{"compound": "SnSb2O6", "space_group": "R3", "system": "R3 order with 80% unlike pairs", "method": "PBEsol", "energy relative to the R3 order with 50% unlike pairs [meV/atom]": 0.010}